Calculated properties

| crystal | space group | functional | result |
|---|---|---|---|
| CsCaCrF6 | Imma | r2SCAN+U | volume 17.4 Å³ per atom |
| Ba2TiSiO6 | P21/m | r2SCAN+U | formation energy per atom -3.29 eV atom⁻¹ |